| Formula | Symmetry | System | measured | Functional | Result |
|---|---|---|---|---|---|
| GaAl2N3 | Cm | - | - | PET-OMAD-S (machine-learned potential) | ΔEf -1.20 eV per atom |
| MnNbSi | P-62m | - | - | vdW-DF-cx | D(E) averaged from about 0.2 eV below to about 0.2 eV above EF 0.693 states/eV per atom; spin polarisation near the Fermi level 40.65 %; maximum site-projected spin moment 0.667 Bohr magnetons |
| GeSiO4 | C2221 | +1% uniaxial strain along [001] | - | DFT-PBEsol | unit cell dimension a 7.074 Å; cell length b 7.078 Å; c 7.084 Å; D_calc 3.085 g/cm3; mean NN distance 1.649 Å; minimum first-shell distance around O 1.630 Å |
| TaMoCo3Ni3 | Pm | -0.75% biaxial strain in the (001) plane | - | DFT-PBEsol | cell volume per atom 11.4 A^3/atom |
| V2LiO4 | P2/m | - | - | DFT-r2SCAN | net magnetization 0.43 μB per atom |
| Fe2LiNaSb2 | P4mm | - | - | DFT-PBEsol | cell volume per atom 19.9 A^3/atom |
| InAlN2 | P3m1 | -4.5% uniaxial strain along [0001], other dimensions held | Al0.5In0.5N (alloy, wurtzite, P63mc): optical gap = 2.56 eV (film, sputtered on sapphire, degenerate n-type 10^20-10^21 cm-3, Burstein-Moss shifted) | WC | calculated smallest valence-to-conduction band gap at the same k-point 1.200 eV |
| In7ScN8 | C2/m | -3% uniaxial strain along [001] | - | DFT-PBE | calculated energy band gap 0.15 eV |